DFT results

Task: estimate the optB88-vdW result for $\mathrm{Ru_{Pt}}$[0] (site 3 of 3) in Ti$_2$RuPt$_5$ intermetallic [Pbam] (32-atom host supercell).
Answer: density of states N(E) averaged over approximately E$_F$ ± 0.4 eV 0.559 states/eV per atom

Q: What does DFT-r2SCAN give for $\mathrm{V_{Ir}}$[0] (site 4 of 5) in Hf$_3$TiIr$_{12}$ intermetallic [P4/mmm] (32-atom host supercell)?
A: The density of states N(E) averaged over approximately E$_F$ ± 0.4 eV is 0.760 states/eV per atom.

Q: What does DFT-PBEsol give for Rh2CoRu5Ni4 [Cm] (remark: doubtful: it relaxed to a cell whose proportions differ from the given one's by over 8%)?
A: The density of states N(E) averaged over approximately E$_F$ ± 0.4 eV is 1.389 states/eV per atom, the spin polarization P close to the Fermi level is -5.74 %, the max. atomic spin moment m$_s$ is 1.371 μB and the formation energy referenced to the Amm2 phases of RhCo$_3$Ni$_2$ and RhRu$_3$Ni$_2$ is 16.07 meV atom⁻¹.

Task: estimate the vdW-DF-cx result for Ti$_8$C$_5$O$_3$ [R-3m].
Answer: density of states N(E) averaged over approximately E$_F$ ± 0.4 eV 0.357 states/eV per atom

Task: estimate the vdW-DF-cx result for $\mathrm{Ca_{Mg}}$ (next to 12 Mg) in Mg$_7$Au intermetallic [Fm-3m] (1 out of 56) (remark: doubtful).
Answer: density of states N(E) averaged over approximately E$_F$ ± 0.4 eV 0.475 states/eV per atom

Task: estimate the r²SCAN+rVV10 result for $\mathrm{Zn_{Cu}}$ in ScPd$_2$Cu intermetallic [P4/mmm] (1 out of 8).
Answer: density of states N(E) averaged over approximately E$_F$ ± 0.4 eV 0.422 states/eV per atom

Q: What does SCAN+rVV10 give for $\mathrm{K_{Ba}}$ in Ba$_2$ZnAl$_7$ intermetallic [P-4m2] (1 out of 8)?
A: The density of states N(E) averaged over approximately E$_F$ ± 0.4 eV is 0.304 states/eV per atom.

Q: What does r²SCAN+D3(BJ) give for $\mathrm{Ca_{i}}$[0] in CaPt$_3$Cu$_2$ intermetallic [P6/mmm] (36-atom host supercell)?
A: The density of states N(E) averaged over approximately E$_F$ ± 0.4 eV is 0.495 states/eV per atom.

Q: What does MS1 give for HfNb2Mo3N6 [P312]?
A: The density of states N(E) averaged over approximately E$_F$ ± 0.4 eV is 0.367 states/eV per atom.

Q: What does DFT-PBEsol give for $\mathrm{Br_{Cu}}$ in lanthanum copper oxide (LaCuO$_3$) [R-3c] (1 out of 8)?
A: The density of states N(E) averaged over approximately E$_F$ ± 0.4 eV is 0.234 states/eV per atom.

Q: What does r²SCAN+SOC give for $\mathrm{Pt_{Pd}}$ (9-fold site) in palladium telluride (Pd$_3$Te$_2$) [Cmcm] (Pt doping level: 16.7%)?
A: The density of states N(E) averaged over approximately E$_F$ ± 0.4 eV is 0.502 states/eV per atom.

Q: What does DFT-PBEsol give for $\mathrm{In_{Si}}$ in yttrium rhodium silicide (YRh$_4$Si$_2$) [P4$_2$/mnm] (1 out of 8)?
A: The density of states N(E) averaged over approximately E$_F$ ± 0.4 eV is 0.662 states/eV per atom.

Q: What does DFT-r2SCAN give for a neutral Ga vacancy (9-fold site) in CoGa5 [I4/mcm] (24-atom cell)?
A: The density of states N(E) averaged over approximately E$_F$ ± 0.4 eV is 0.366 states/eV per atom.

Task: estimate the MS0 result for Ti$_6$C$_3$N$_2$ [C2/m].
Answer: density of states N(E) averaged over approximately E$_F$ ± 0.4 eV 0.339 states/eV per atom

Q: What does DFT-PBEsol give for a neutral Zr vacancy (12-fold site) in Zr6PdTe2 [P31m] (27-atom cell)?
A: The density of states N(E) averaged over approximately E$_F$ ± 0.4 eV is 0.800 states/eV per atom.

Q: What does AM05 give for $\mathrm{V_{Cu}}$[0] (next to 2 Ag, 5 Al and 5 Cu) in AgCu$_2$Al$_5$ intermetallic [Cm] (24-atom host supercell)?
A: The density of states N(E) averaged over approximately E$_F$ ± 0.4 eV is 0.304 states/eV per atom.

Q: What does DFT-HSE06 give for La$_2$PtAu$_3$Al$_4$ intermetallic [P-4m2]?
A: The density of states N(E) averaged over approximately E$_F$ ± 0.4 eV is 0.457 states/eV per atom.

Q: What does AM05 give for yttrium lutetium copper oxide (YLuCu$_4$O$_8$) [I-4] (remark: doubtful: the run may have ended in a false, metastable or unconverged electronic or spin state)?
A: The density of states N(E) averaged over approximately E$_F$ ± 0.4 eV is 0.482 states/eV per atom and the max. atomic spin moment m$_s$ is 0.000 μB.

Task: estimate the rMS-RPBEl result for $\mathrm{Li_{Ag}}$ in ytterbium silver silicide (YbAg$_2$Si$_2$) [I4/mmm] (1 out of 10).
Answer: density of states N(E) averaged over approximately E$_F$ ± 0.4 eV 0.288 states/eV per atom

Q: What does DFT-PBEsol give for $\mathrm{V_{Ga}}$[0] (12-fold site) in LaCu$_4$Ga$_6$ intermetallic [P-6m2] (33-atom host supercell)?
A: The density of states N(E) averaged over approximately E$_F$ ± 0.4 eV is 0.315 states/eV per atom.

Task: estimate the HISS result for $\mathrm{C_{i}}$[0] in barium magnesium palladium antimonide (Ba$_2$MgPd$_4$Sb$_3$) [P-4m2] (30-atom host supercell).
Answer: density of states N(E) averaged over approximately E$_F$ ± 0.4 eV 0.275 states/eV per atom

Q: What does DFT-HSE06 give for $\mathrm{Zn_{Al}}$ in LaYGaAl intermetallic [F-43m] (1 out of 16)?
A: The density of states N(E) averaged over approximately E$_F$ ± 0.4 eV is 0.347 states/eV per atom.

Task: estimate the DFT-PBEsol result for $\mathrm{Pt_{Pd}}$ in scandium palladium nickel silicide (ScPdNiSi$_3$) [C2/m] (1 out of 8).
Answer: density of states N(E) averaged over approximately E$_F$ ± 0.4 eV 0.372 states/eV per atom

Task: estimate the BEEF-vdW result for Ti$_9$Sc$_2$Al$_{25}$ intermetallic [C2] (well-separated dopants).
Answer: density of states N(E) averaged over approximately E$_F$ ± 0.4 eV 0.580 states/eV per atom